First-principles data

compound, symmetry, functional, result
rhombohedral Ni1 Sc2 Zn16, R3m, DFT (r2SCAN), interband ε2 (3 eV) 22; interband ε2 (5 eV) 6.4
trigonal B2 Ge1 La3 Rh9, P-3m1, DFT (r2SCAN), interband ε2 (0.5 eV) 6.9; interband ε2 (0.75 eV) 5.2; interband ε2 (1 eV) 12; interband ε2 (1.25 eV) 22; interband ε2 (1.5 eV) 34; interband ε2 (2 eV) 25
hexagonal Mg5 Pt1, P-62m, DFT (r2SCAN), interband ε2 (0.5 eV) 74; interband ε2 (0.75 eV) 40; interband ε2 (1 eV) 20; interband ε2 (1.25 eV) 15; interband ε2 (1.5 eV) 18; interband ε2 (2 eV) 27
orthorhombic Al4 Ca1 La1 Pd2, Amm2, DFT (r2SCAN), interband ε2 (0.5 eV) 75; interband ε2 (0.75 eV) 38; interband ε2 (1 eV) 26; interband ε2 (1.25 eV) 22; interband ε2 (1.5 eV) 17; interband ε2 (2 eV) 17
Sc2Pd8P, Immm, DFT (r2SCAN), interband ε2 (3 eV) 18; interband ε2 (5 eV) 11
tetragonal Pt1 Si1 Th1, I41md, DFT (r2SCAN), interband ε2 (3 eV) 12; interband ε2 (5 eV) 9.2
tetragonal Ba1 Ge2 Pt1 Rh1, I-4m2, DFT (r2SCAN), interband ε2 (0.5 eV) 32; interband ε2 (0.75 eV) 29; interband ε2 (1 eV) 22; interband ε2 (1.25 eV) 19; interband ε2 (1.5 eV) 18; interband ε2 (2 eV) 14
hexagonal Sn3 Sr2 Zn1, P63/mmc, DFT (r2SCAN), interband ε2 (0.5 eV) 2.9; interband ε2 (0.75 eV) 3.2; interband ε2 (1 eV) 4.7; interband ε2 (1.25 eV) 10; interband ε2 (1.5 eV) 20; interband ε2 (2 eV) 30
tetragonal Cu1 Ru3 Sc4, P4/mmm, DFT (r2SCAN), interband ε2 (3 eV) 13; interband ε2 (5 eV) 11
orthorhombic Rh2 Sb1 Sn1, Pmn21, DFT (r2SCAN), interband ε2 (0.5 eV) 5.7; interband ε2 (0.75 eV) 14; interband ε2 (1 eV) 22; interband ε2 (1.25 eV) 24; interband ε2 (1.5 eV) 25; interband ε2 (2 eV) 21
La2RuAl, P63cm, DFT (r2SCAN), interband ε2 (3 eV) 17; interband ε2 (5 eV) 7.6
monoclinic Ru3 Sc7, C2/m, DFT (r2SCAN), interband ε2 (3 eV) 17; interband ε2 (5 eV) 8.9